When tetragonal As1 Cd1 Pd5 in P4/mmm is calculated with r²SCAN, the electrons per atom (filled shells, As 4p) is 3.4 and the band centre from the Fermi level (filled shells, As 4p) is -4.80 eV.